Calculated properties

Calculations on the (0001) surface of Li5In4 (space group P-3m1) with r2SCAN (remark: on (0001), O next to Li, H to In and Li) yield an energy barrier for H₂O dissociation from the molecularly adsorbed state (r²SCAN) of 0.44 eV, a r2SCAN dissociative adsorption energy of H₂O (adjacent fragments) of -1.35 eV and a transition-state energy ETS for dissociative adsorption of H₂O (r²SCAN) of -0.243 eV.

With r2SCAN, we obtain for a Hf1 Ni3 Si2(11-3) slab (space group C2/m, no. 12) (remark: on (11−3), nearest to Hf and Ni) an energy barrier for H₂O dissociation from the molecularly adsorbed state (r²SCAN) of 0.45 eV, a r2SCAN dissociative adsorption energy of H₂O (adjacent fragments) of -1.96 eV and a transition-state energy ETS for dissociative adsorption of H₂O (r²SCAN) of -0.703 eV.

With r2SCAN, we obtain for a Ga3 Ni2 Sr3(001) slab (space group C2/m, no. 12) (remark: on the Sr side of (001), O next to Sr, H to Ni and Sr) an energy barrier for H₂O dissociation from the molecularly adsorbed state (r²SCAN) of 0.01 eV and a transition-state energy ETS for dissociative adsorption of H₂O (r²SCAN) of -0.976 eV.

Calculations on a Fe1 Pd5(010) slab (space group Cmmm, no. 65) with r2SCAN (remark: on (010), nearest to Pd) yield an energy barrier for H₂O dissociation from the molecularly adsorbed state (r²SCAN) of 0.97 eV, a DFT-r2SCAN reaction barrier for H₂O dissociation starting from the free molecule and clean surface of 0.59 eV, a r2SCAN dissociative adsorption energy of H₂O (adjacent fragments) of 0.07 eV and a transition-state energy ETS for dissociative adsorption of H₂O (r²SCAN) of 0.592 eV.

With r2SCAN, we obtain for a famatinite In₀.₂₅Ga₀.₇₅As(102) slab (remark: on (102), O next to Ga, H to As) an energy barrier for H₂O dissociation from the molecularly adsorbed state (r²SCAN) of 0.76 eV, a transition-state energy ETS for dissociative adsorption of H₂O (r²SCAN) of -0.073 eV and a r2SCAN dissociative adsorption energy of H₂O (adjacent fragments) of -0.42 eV.

Calculations on a Fe1 Sn2(110) slab (space group I4/mcm, no. 140) with r2SCAN (remark: on the second side of (110), O next to Fe, H to Sn) yield an energy barrier for H₂O dissociation from the molecularly adsorbed state (r²SCAN) of 0.44 eV, a DFT-r2SCAN reaction barrier for H₂O dissociation starting from the free molecule and clean surface of 0.21 eV and a transition-state energy ETS for dissociative adsorption of H₂O (r²SCAN) of 0.212 eV.

With r2SCAN, we obtain for a Hf2 N3 Sc1(10-12) slab (space group P-3m1, no. 164) (remark: on (10−12), nearest to N and Sc) an energy barrier for H₂O dissociation from the molecularly adsorbed state (r²SCAN) of 0.21 eV, a r2SCAN dissociative adsorption energy of H₂O (adjacent fragments) of -0.78 eV and a transition-state energy ETS for dissociative adsorption of H₂O (r²SCAN) of -0.482 eV.

Calculations on a Ba1 Cu2 Sb2(116) slab (space group I4/mmm, no. 139) with r2SCAN (remark: on (116), O next to Ba and Cu, H to Cu and Sb) yield an energy barrier for H₂O dissociation from the molecularly adsorbed state (r²SCAN) of 1.02 eV, a DFT-r2SCAN reaction barrier for H₂O dissociation starting from the free molecule and clean surface of 0.27 eV and a transition-state energy ETS for dissociative adsorption of H₂O (r²SCAN) of 0.274 eV.

With r2SCAN, we obtain for an As1 Pd1 Te1(100) slab (space group P2₁3, no. 198) (remark: on (100), O next to Pd, H to As) an energy barrier for H₂O dissociation from the molecularly adsorbed state (r²SCAN) of 1.53 eV, a DFT-r2SCAN reaction barrier for H₂O dissociation starting from the free molecule and clean surface of 1.31 eV, a r2SCAN dissociative adsorption energy of H₂O (adjacent fragments) of 1.01 eV and a transition-state energy ETS for dissociative adsorption of H₂O (r²SCAN) of 1.313 eV.

With r2SCAN, we obtain for an Ir2 Si1 Zn1(102) slab (space group P4/mmm, no. 123) (remark: on (102), O next to Si, H to Ir) an energy barrier for H₂O dissociation from the molecularly adsorbed state (r²SCAN) of 0.55 eV, a DFT-r2SCAN reaction barrier for H₂O dissociation starting from the free molecule and clean surface of 0.17 eV, a r2SCAN dissociative adsorption energy of H₂O (adjacent fragments) of -1.16 eV and a transition-state energy ETS for dissociative adsorption of H₂O (r²SCAN) of 0.174 eV.

Calculations on an Ir6 Ti5 V1(123) slab (space group Immm, no. 71) with r2SCAN (remark: on (123), O next to Ti, H to Ir and Ti) yield an energy barrier for H₂O dissociation from the molecularly adsorbed state (r²SCAN) of 0.27 eV and a transition-state energy ETS for dissociative adsorption of H₂O (r²SCAN) of -0.703 eV.

With r2SCAN, we obtain for a Co4 Gd1 Sn6(001) slab (space group I-42m, no. 121) (remark: on (001), O next to Gd, H to Co and Gd) an energy barrier for H₂O dissociation from the molecularly adsorbed state (r²SCAN) of 0.50 eV and a transition-state energy ETS for dissociative adsorption of H₂O (r²SCAN) of -0.294 eV.

With r2SCAN, we obtain for the (111) surface of Hg3In (space group Pm-3m) (remark: on (111), O next to In, H to Hg) an energy barrier for H₂O dissociation from the molecularly adsorbed state (r²SCAN) of 1.54 eV, a DFT-r2SCAN reaction barrier for H₂O dissociation starting from the free molecule and clean surface of 1.36 eV and a transition-state energy ETS for dissociative adsorption of H₂O (r²SCAN) of 1.359 eV.

Calculations on the (210) surface of V6MnSi (space group Pm-3) with r2SCAN (remark: on (210), O nearest to V, H to Mn) yield an energy barrier for H₂O dissociation from the molecularly adsorbed state (r²SCAN) of 0.22 eV and a transition-state energy ETS for dissociative adsorption of H₂O (r²SCAN) of -0.847 eV.

Calculations on a N4 Ni1 Ti6(001) slab (space group I4/mmm, no. 139) with r2SCAN (remark: on (001), O next to Ti, H to N and Ti) yield an energy barrier for H₂O dissociation from the molecularly adsorbed state (r²SCAN) of 0.43 eV and a transition-state energy ETS for dissociative adsorption of H₂O (r²SCAN) of -0.124 eV.

Calculations on an In3 Sn1(001) slab (space group C2/m, no. 12) with r2SCAN (remark: on the second side of (001), nearest to In) yield an energy barrier for H₂O dissociation from the molecularly adsorbed state (r²SCAN) of 1.47 eV, a DFT-r2SCAN reaction barrier for H₂O dissociation starting from the free molecule and clean surface of 1.34 eV, a r2SCAN dissociative adsorption energy of H₂O (adjacent fragments) of 0.67 eV and a transition-state energy ETS for dissociative adsorption of H₂O (r²SCAN) of 1.343 eV.

Calculations on the (112) surface of BaPdIn2Si (space group I4mm) with r2SCAN (remark: on the Si side of (112), O next to Ba, H to Ba and Si) yield an energy barrier for H₂O dissociation from the molecularly adsorbed state (r²SCAN) of 0.75 eV, a DFT-r2SCAN reaction barrier for H₂O dissociation starting from the free molecule and clean surface of 0.12 eV and a transition-state energy ETS for dissociative adsorption of H₂O (r²SCAN) of 0.12 eV.

Calculations on an In1 Ta3(001) slab (space group P4/mmm, no. 123) with r2SCAN (remark: on the Ta side of (001), next to Ta) yield an energy barrier for H₂O dissociation from the molecularly adsorbed state (r²SCAN) of 0.28 eV, a r2SCAN dissociative adsorption energy of H₂O (adjacent fragments) of -2.34 eV and a transition-state energy ETS for dissociative adsorption of H₂O (r²SCAN) of -0.512 eV.

Calculations on a C3 Ga2 Ta5(01-12) slab (space group R-3m, no. 166) with r2SCAN (remark: on (01−12), O next to Ta, H to Ga and Ta) yield an energy barrier for H₂O dissociation from the molecularly adsorbed state (r²SCAN) of 0.49 eV, a r2SCAN dissociative adsorption energy of H₂O (adjacent fragments) of -1.71 eV and a transition-state energy ETS for dissociative adsorption of H₂O (r²SCAN) of -0.341 eV.

Calculations on a S3 Ta2(10-1) slab (space group P2₁/m, no. 11) with r2SCAN (remark: on (10−1), O next to Ta, H to S) yield an energy barrier for H₂O dissociation from the molecularly adsorbed state (r²SCAN) of 1.19 eV, a DFT-r2SCAN reaction barrier for H₂O dissociation starting from the free molecule and clean surface of 0.37 eV, a r2SCAN dissociative adsorption energy of H₂O (adjacent fragments) of 0.17 eV and a transition-state energy ETS for dissociative adsorption of H₂O (r²SCAN) of 0.373 eV.

With r2SCAN, we obtain for the (10-12) surface of Y2NpRu3 (space group P63/mmc) (remark: on (10−12), O next to Y, H to Np, Ru and Y) an energy barrier for H₂O dissociation from the molecularly adsorbed state (r²SCAN) of 0.21 eV and a transition-state energy ETS for dissociative adsorption of H₂O (r²SCAN) of -0.793 eV.

With r2SCAN, we obtain for a Hf4 N3(10-11) slab (space group R3m, no. 160) (remark: on the second side of (10−11), next to Hf) an energy barrier for H₂O dissociation from the molecularly adsorbed state (r²SCAN) of 0.38 eV and a r2SCAN dissociative adsorption energy of H₂O (adjacent fragments) of -2.95 eV.

With r2SCAN, we obtain for an ordered Ni₃Ge₀.₅Si₀.₅(112) slab (space group P4/mmm, no. 123) (remark: on (112), next to Ni) an energy barrier for H₂O dissociation from the molecularly adsorbed state (r²SCAN) of 0.78 eV, a DFT-r2SCAN reaction barrier for H₂O dissociation starting from the free molecule and clean surface of 0.33 eV, a r2SCAN dissociative adsorption energy of H₂O (adjacent fragments) of -0.78 eV and a transition-state energy ETS for dissociative adsorption of H₂O (r²SCAN) of 0.331 eV.

With r2SCAN, we obtain for the (010) surface of La3Ru8B6 (space group Fmmm) (remark: on the La3Ru2 side of (010), O next to La, H to La and Ru) an energy barrier for H₂O dissociation from the molecularly adsorbed state (r²SCAN) of 0.02 eV and a transition-state energy ETS for dissociative adsorption of H₂O (r²SCAN) of -0.924 eV.